r²SCAN+rVV10 gives the V₂O₅H₂ (0 0 1) surface (space group C2/m) a surface energy of 0.5 J/m2. r2SCAN predicts that the ULu₂O₆ (101̄1) surface (space group P321) (remark: may be polar) has a surface energy of 1.1 J/m2. r2SCAN predicts that the (100) surface of Pb2ZrS4 (space group Pbam) (remark: perhaps lowered by a distortion) has a surface energy of 0.2 J/m2. r2SCAN predicts that the ZnCdSeS (011̄8) surface (space group R3m) has a surface energy of 0.3 J/m2. r2SCAN gives the CuAl2-type NiZr₂ (3 2 1) surface (no spin) a surface energy of 2.0 J/m2. r2SCAN gives the Co₃Cr (101̄1) surface (space group P6̄m2) a surface energy of 2.3 J/m2. r²SCAN+rVV10 predicts that the PbGeSe₂ (0 1 0) surface (space group Pm) has a surface energy of 0.4 J/m2. r²SCAN+rVV10 gives the RuMoNb₆ (112̄0) surface (space group R3̄m) a surface energy of 2.8 J/m2. r2SCAN predicts that the NbTmSr₂O₆ (1 0 1) surface (space group Imm2) (remark: perhaps lowered by a distortion) has a surface energy of 1.1 J/m2. r²SCAN+rVV10 predicts that the monoclinic Cu₂SiS₃ (0 1 0) surface (space group Cc) has a surface energy of 0.7 J/m2. r2SCAN predicts that the dolomite-type SrSnB₂O₆ (101̄7) surface has a surface energy of 1.0 J/m2. r2SCAN gives the ε-InAu₃ (0 1 1) surface (remark: perhaps lowered by a distortion) a surface energy of 0.7 J/m2.